{"compound": "P4/mbm Nb3B2(100) on F-43m GaSb(110)", "method": "r²SCAN+rVV10 with HSE06 band edges", "remark": "this method failed a lab check: a barrier's change between two metals on one substrate", "barrier height ΦBn [eV]": 0.31, "barrier height ΦBp [eV]": 0.30}
{"compound": "Fe(111) covered by PaN(111)", "method": "r²SCAN+rVV10", "separation work [J/m2]": 4.50, "shortest interatomic distance across the interface [angstrom]": 2.09, "Φ(PaN) − Φ(Fe) [eV]": -0.57}
{"compound": "Ba(110)/BaO(001) (rock salt structure) interface", "method": "r²SCAN+rVV10 with HSE06 band edges", "barrier height ΦBn [eV]": -0.20}
{"compound": "a-Lu0.9Zr0.1O1.55/GaN gate stack", "method": "r²SCAN with hybrid band edges", "remark": "a learned potential made the glass; this method failed a lab check: barrier for electrons", "conduction-band edge of Lu0.9Zr0.1O1.55 above that of GaN [eV]": 1.423}